Calculated properties

r2SCAN run on a-InGaZnO4 model prepared by cooling at 3 K/ps, O atom (neighbours Ga at 1.92 Å (which has 3 O), In at 2.22 Å (6 O), In at 2.24 Å (5 O), In at 2.24 Å (5 O); 2.85 Å from the defect) at an O vacancy holding one H (charge 0; as H on metal; the missing O was bonded to 3 Ga; nearest metals Ga at 1.7 Å, Ga at 1.9 Å, Ga at 2.2 Å, Ga at 3.0 Å and Zn at 3.4 Å) (remark: a learned potential made the glass; this form is never the stable one in HSE06) finished: s-projected atomic spin population (PAW sphere) = 0.004 electrons, spin-up minus spin-down p occupancy of the atom's PAW sphere = 0.044 electrons